Computed values

- Na2CuVF7 (space group Pnma, No. 62): r2SCAN+U mean Bader charge (Na) 0.92 e, mean Bader charge (Cu) 1.41 e, mean Bader charge (V) 2.14 e, mean Bader charge (F) -0.77 e
- Ba5Au4Zn (space group P4/mmm, No. 123): DFT (r2SCAN) mean Bader charge (Ba) 1.20 e, mean Bader charge (Au) -1.25 e, mean Bader charge (Zn) -1.01 e
- Sn4SbTe7 (space group P-3m1): r2SCAN+rVV10 mean Bader charge (Sn) 0.70 e, mean Bader charge (Sb) 0.58 e, mean Bader charge (Te) -0.48 e
- Sr3Cu4Al4 (space group I-43m, No. 217): DFT (r2SCAN) mean Bader charge (Sr) 1.33 e, mean Bader charge (Cu) -1.79 e, mean Bader charge (Al) 0.80 e
- La3RuPd2 (space group Cmmm, No. 65): DFT (r2SCAN) mean Bader charge (La) 1.31 e, mean Bader charge (Ru) -1.44 e, mean Bader charge (Pd) -1.25 e
- FrNiPS4 (space group I4/mcm, No. 140): r2SCAN+rVV10 mean Bader charge (Fr) 0.86 e, mean Bader charge (Ni) 0.59 e, mean Bader charge (P) 1.56 e, mean Bader charge (S) -0.75 e
- Au2Zn3 (space group P-3m1, No. 164): DFT (r2SCAN) mean Bader charge (Au) -0.82 e, mean Bader charge (Zn) 0.55 e
- CaPbBr4 (space group C2/m): r2SCAN+rVV10 mean Bader charge (Ca) 1.56 e, mean Bader charge (Pb) 1.19 e, mean Bader charge (Br) -0.69 e
- RaCuAmS3 (space group Cmcm, No. 63): DFT (r2SCAN) mean Bader charge (Ra) 1.53 e, mean Bader charge (Cu) 0.44 e, mean Bader charge (Am) 1.70 e, mean Bader charge (S) -1.22 e
- RbLiF2 (space group C2/c, No. 15): DFT (r2SCAN) mean Bader charge (Rb) 0.89 e, mean Bader charge (Li) 0.90 e, mean Bader charge (F) -0.90 e
- Ba2AlSiP (space group P21/m): r2SCAN+rVV10 mean Bader charge (Ba) 1.30 e, mean Bader charge (Al) 1.53 e, mean Bader charge (Si) -2.15 e, mean Bader charge (P) -1.97 e
- KTl2NpCl8 (space group P2/m, No. 10): r2SCAN+rVV10 mean Bader charge (K) 0.87 e, mean Bader charge (Tl) 0.89 e, mean Bader charge (Np) 2.33 e, mean Bader charge (Cl) -0.62 e
- Li7N2Br (space group Cmmm): DFT (r2SCAN) mean Bader charge (Li) 0.86 e, mean Bader charge (N) -2.49 e, mean Bader charge (Br) -1.03 e
- Sr5Cd2Sb5F (space group Cmcm, No. 63): r2SCAN+rVV10 mean Bader charge (Sr) 1.44 e, mean Bader charge (Cd) 0.12 e, mean Bader charge (Sb) -1.31 e, mean Bader charge (F) -0.90 e
- Rb3Ba2NpS6 (space group C2/m, No. 12): r2SCAN+rVV10 mean Bader charge (Rb) 0.80 e, mean Bader charge (Ba) 1.46 e, mean Bader charge (Np) 2.08 e, mean Bader charge (S) -1.24 e
- SnNbS2 (space group P63/mmc, No. 194): DFT (r2SCAN) mean Bader charge (Sn) 0.43 e, mean Bader charge (Nb) 1.57 e, mean Bader charge (S) -1.00 e
- CsAlMo2O8 (space group P-3m1, No. 164): DFT (r2SCAN) mean Bader charge (Cs) 0.91 e, mean Bader charge (Al) 2.62 e, mean Bader charge (Mo) 2.75 e, mean Bader charge (O) -1.13 e
- AgAuO2 (space group I4122, No. 98): DFT (r2SCAN) mean Bader charge (Ag) 0.74 e, mean Bader charge (Au) 1.02 e, mean Bader charge (O) -0.88 e
- V4Ir5Zn (space group P4/mmm): DFT (r2SCAN) mean Bader charge (V) 1.25 e, mean Bader charge (Ir) -1.10 e, mean Bader charge (Zn) 0.50 e
- Mg6PdCd2 (space group P-62m, No. 189): DFT (r2SCAN) mean Bader charge (Mg) 1.40 e, mean Bader charge (Pd) -3.68 e, mean Bader charge (Cd) -2.37 e
- GdCuSi2 (space group Cmcm, No. 63): DFT (r2SCAN) mean Bader charge (Gd) 1.50 e, mean Bader charge (Cu) -0.30 e, mean Bader charge (Si) -0.60 e
- Sr2Ag4In3Ga (space group P-4m2, No. 115): DFT (r2SCAN) mean Bader charge (Sr) 1.41 e, mean Bader charge (Ag) -0.65 e, mean Bader charge (In) -0.03 e, mean Bader charge (Ga) -0.12 e
- Tl2OsCl4F2 (space group C2/m, No. 12): r2SCAN+rVV10 mean Bader charge (Tl) 0.81 e, mean Bader charge (Os) 1.83 e, mean Bader charge (Cl) -0.53 e, mean Bader charge (F) -0.66 e
- Sc5Ga2As (space group Amm2, No. 38): DFT (r2SCAN) mean Bader charge (Sc) 1.31 e, mean Bader charge (Ga) -2.26 e, mean Bader charge (As) -2.01 e
- LaMgPt2 (space group R-3m, No. 166): DFT (r2SCAN) mean Bader charge (La) 1.64 e, mean Bader charge (Mg) 1.56 e, mean Bader charge (Pt) -1.60 e
- Na2PaPuSe4 (space group P2/m, No. 10): r2SCAN+rVV10 mean Bader charge (Na) 0.86 e, mean Bader charge (Pa) 1.97 e, mean Bader charge (Pu) 1.59 e, mean Bader charge (Se) -1.32 e
- CaV3Sb4 (space group Fmmm, No. 69): DFT (r2SCAN) mean Bader charge (Ca) 1.39 e, mean Bader charge (V) 0.75 e, mean Bader charge (Sb) -0.91 e
- CaTa2O6 (space group P42/mnm, No. 136): DFT (r2SCAN) mean Bader charge (Ca) 1.61 e, mean Bader charge (Ta) 3.05 e, mean Bader charge (O) -1.29 e
- Cs4Ag3F10 (space group I4/mmm): DFT (r2SCAN) mean Bader charge (Cs) 0.92 e, mean Bader charge (Ag) 1.20 e, mean Bader charge (F) -0.73 e
- Aurivillius-phase BaBi2Ta2O9 (space group I4/mmm, No. 139): DFT (r2SCAN) mean Bader charge (Ba) 1.58 e, mean Bader charge (Bi) 1.99 e, mean Bader charge (Ta) 3.00 e, mean Bader charge (O) -1.29 e
- Zr2Co3Ga (space group P63/mmc, No. 194): DFT (r2SCAN) mean Bader charge (Zr) 1.37 e, mean Bader charge (Co) -0.68 e, mean Bader charge (Ga) -0.71 e
- TlPaGeO5 (space group C2/c, No. 15): DFT (r2SCAN) mean Bader charge (Tl) 0.78 e, mean Bader charge (Pa) 3.05 e, mean Bader charge (Ge) 2.47 e, mean Bader charge (O) -1.26 e